[r2SCAN+rVV10] slab model of the antipolar orthorhombic Pbca Hf₀.₅Zr₀.₅O₂ (211) surface (free-standing, 4 cation layers), indexed on a 10.0 × 5.2 × 5.1 Å cell, Hf and Zr in alternate planes, bare (remark: not checked against measurements): spacing between cation layers 1 and 2 (counted from the face with the higher vacuum level) = 2.955 Å, spacing between cation layers 2 and 3 (counted from the face with the higher vacuum level) = 2.953 Å, spacing between cation layers 3 and 4 (counted from the face with the higher vacuum level) = 2.956 Å
[r2SCAN+rVV10] a free-standing (111) film of 5 cation layers cut from polar orthorhombic (Pca21) HfO2, polar axis c, with 2 H2O taken up on each face and 1 × (H⁺ taken off on the positive face and H⁺ added on the negative face) per 45 Å² cell (remark: not checked against measurements): spacing between cation layers 1 and 2 (counted from the polarization's positive face) = 2.940 Å, spacing between cation layers 2 and 3 (counted from the polarization's positive face) = 2.933 Å, spacing between cation layers 3 and 4 (counted from the polarization's positive face) = 2.939 Å, spacing between cation layers 4 and 5 (counted from the polarization's positive face) = 2.939 Å
[r2SCAN+rVV10] cubic-derived (Fm-3m) ZrO₂ (111) film with 5 layers of metal ions and vacuum on both sides, at -3% biaxial strain, bare, held to its symmetry (remark: not checked against measurements; keeps its phase only while its symmetry is held): spacing between cation layers 1 and 2 (counted from the surface, mean of both faces) = 3.006 Å, spacing between cation layers 2 and 3 (counted from the surface, mean of both faces) = 3.055 Å